Calculated properties

Task: estimate the r2SCAN-L result for rhombohedral SbI3.
Answer: computed smallest direct band-gap energy E_g,dir 2.32 eV
When it is measured, the band gap is 2.3 eV.

Q: What does rev-vdW-DF2 give for NbIr (space group P4/mmm)?
A: The G_iso is 110 GPa, the polycrystalline elastic modulus E is 291 GPa, the ν_iso is 0.321, the C11 is 452 GPa, the C12 is 142 GPa and the C13 is 199 GPa.
In experiments on it, the Young's modulus is 268 GPa (L1_0).

Task: estimate the optB88-vdW result for EuKGeS4 (space group P2_1, #4).
Answer: a-axis lattice constant 6.691 Å, lattice parameter b 6.573 Å, length of lattice vector c 8.616 Å and β angle 107.94 °

Task: estimate the B3LYP result for spessartine (Al2Mn3Si3O12).
Answer: ΔH_f -2.8 eV per atom
In experiments on it, the formation enthalpy is -5686.9 kJ/mol (spessartine, 298 K).

Task: estimate the AM05 result for tetragonal CsAuCl3 perovskite (space group I4/mmm).
Answer: a-axis lattice constant 7.513 Å and length of lattice vector c 11.160 Å
In experiments on it, a = 7.49, c = 10.87 Å (tetragonal perovskite superlattice).

Task: estimate the HSE06+D3 result for RuO2 (space group Pa-3).
Answer: computed smallest direct band-gap energy E_g,dir 1.43 eV

Task: estimate the vdW-DF-cx result for Pd (space group Fm-3m).
Answer: site-resolved spin magnetic moment of Pd 0.09 Bohr magnetons

Q: What does revPBE+D3 give for delafossite CrCuO2 (remark: the highest polar mode's)?
A: The zone-centre transverse optical phonon frequency is 675 cm^-1.

Task: estimate the LAK result for tetragonal TiBaO3.
Answer: ΔH_f -3.4 eV per atom
In experiments on it, the formation enthalpy is -1659.8 kJ/mol (298 K).

Task: estimate the an optimally tuned hybrid with spin-orbit coupling result for defect chalcopyrite In2ZnTe4 (using the r2SCAN-rVV10 relaxed structure).
Answer: computed smallest direct band-gap energy E_g,dir 1.64 eV
Measurements on In2ZnTe4 (I-4) find a smallest direct gap of 1.87 eV (reflectivity).

Task: estimate the r2SCANh result for fcc Ca (space group Fm-3m, #225).
Answer: C33 23.3 GPa, C44 18.0 GPa and C66 18.0 GPa
In the lab, it shows a C44 of 14 GPa (single crystal).

Q: What does r2SCAN0 give for Ca2N (space group R-3m, #166)?
A: The C33 is 59.0 GPa, the C44 is 3.0 GPa and the C66 is 39.9 GPa.